DFT results

At the one-shot HSE06 on r2SCAN+rVV10 orbitals and geometries level, a vacuum-separated Hf0.5Zr0.5O2 (101) slab containing 8 cation layers and constructed from the monoclinic structure (space group P21/c) (interleaved Hf and Zr planes, top and bottom surfaces each with 2 H2O adsorbed per 41 Å² cell) (remark: the same calculation in r2SCAN+rVV10 missed its lab check) shows a γ_surf (mean of both faces, relative to the crystal and free H2O at 0 K) of 0.3 J/m^2 and a reaction energy per H2O taken up by the bare film (negative if exothermic) of -1.693 eV.